Calculated properties

MACE-MPA-0 (machine-learned potential) run on NbZrCN (P4/mmm) finished: G_H = 143.9 GPa, Hill-averaged Young's modulus = 370.2 GPa, stiffness matrix element C11 = 514.0 GPa, stiffness matrix element C12 = 265.3 GPa, stiffness matrix element C13 = 144.2 GPa, stiffness matrix element C33 = 484.5 GPa
MACE-MPA-0 (machine-learned potential) run on Sc3AlN4 (C2/m) finished: G_H = 147.2 GPa, Hill-averaged Young's modulus = 361.0 GPa, Voigt-Reuss-Hill Poisson ratio ν_VRH = 0.226, polycrystalline longitudinal sound velocity = 9.953 km/s, polycrystalline transverse sound velocity = 5.919 km/s, Debye characteristic temperature from elastic data = 883.6 K
LDA run on GeSi7 (Pmm2) finished: G_H = 65.09 GPa, Hill-averaged Young's modulus = 158.7 GPa, Voigt-Reuss-Hill Poisson ratio ν_VRH = 0.219, H_V (empirical estimate) = 9.829 GPa, polycrystalline longitudinal sound velocity = 8.011 km/s
r²SCAN run on AlIn2Sb3 (C2221), fixed Ga2AlSb3 cell finished: G_H = 24.81 GPa, Hill-averaged Young's modulus = 67.38 GPa, Voigt-Reuss-Hill Poisson ratio ν_VRH = 0.358, polycrystalline longitudinal sound velocity = 4.349 km/s, polycrystalline transverse sound velocity = 2.047 km/s
SevenNet-l3i5 (machine-learned potential) run on YAgCs2F6 (Fm-3m) finished: G_H = 11.41 GPa, Hill-averaged Young's modulus = 31.04 GPa, stiffness matrix element C11 = 52.16 GPa, stiffness matrix element C12 = 29.68 GPa, stiffness matrix element C44 = 11.52 GPa, Voigt-Reuss-Hill Poisson ratio ν_VRH = 0.361
PET-OMat-S (machine-learned potential) run on CrTi6C4Zr (P-6m2) finished: G_H = 44.51 GPa, Hill-averaged Young's modulus = 121.7 GPa, stiffness matrix element C11 = 247.4 GPa, stiffness matrix element C12 = 172.2 GPa, stiffness matrix element C13 = 85.91 GPa, stiffness matrix element C33 = 219.6 GPa
MACE-MPA-0 (machine-learned potential) run on CuAu-ordered Ga2AsSb (P-4m2) finished: G_H = 27.45 GPa, Hill-averaged Young's modulus = 69.80 GPa, stiffness matrix element C11 = 92.54 GPa, stiffness matrix element C12 = 17.77 GPa, stiffness matrix element C13 = 40.24 GPa, stiffness matrix element C33 = 76.61 GPa
SevenNet-l3i5 (machine-learned potential) run on Cu6SbSn (P4/mmm) finished: G_H = 19.03 GPa, Hill-averaged Young's modulus = 54.14 GPa, stiffness matrix element C11 = 154.2 GPa, stiffness matrix element C12 = 97.62 GPa, stiffness matrix element C13 = 97.33 GPa, stiffness matrix element C33 = 155.6 GPa
GFN1-xTB (tight binding) run on Al4P2AsSb (Cm) finished: G_H = 19.96 GPa, Hill-averaged Young's modulus = 54.31 GPa, Voigt-Reuss-Hill Poisson ratio ν_VRH = 0.361, H_V (empirical estimate) = 3.013 GPa, polycrystalline longitudinal sound velocity = 5.164 km/s, polycrystalline transverse sound velocity = 2.410 km/s
SevenNet-l3i5 (machine-learned potential) run on SiC3O8 (C2) finished: G_H = 74.47 GPa, Hill-averaged Young's modulus = 167.9 GPa, Voigt-Reuss-Hill Poisson ratio ν_VRH = 0.127, polycrystalline longitudinal sound velocity = 7.731 km/s, polycrystalline transverse sound velocity = 5.052 km/s, Debye characteristic temperature from elastic data = 789.3 K
GGA-PBEsol run on AlGaNP (P3m1) finished: G_H = 61.64 GPa, Hill-averaged Young's modulus = 157.6 GPa, stiffness matrix element C11 = 202.6 GPa, stiffness matrix element C12 = 82.27 GPa, stiffness matrix element C13 = 61.57 GPa, stiffness matrix element C33 = 253.3 GPa
MACE-MPA-0 (machine-learned potential) run on H2InCrO4 (Pm) finished: G_H = 78.00 GPa, Hill-averaged Young's modulus = 196.2 GPa, Voigt-Reuss-Hill Poisson ratio ν_VRH = 0.258, polycrystalline longitudinal sound velocity = 6.760 km/s, polycrystalline transverse sound velocity = 3.863 km/s, Debye characteristic temperature from elastic data = 608.9 K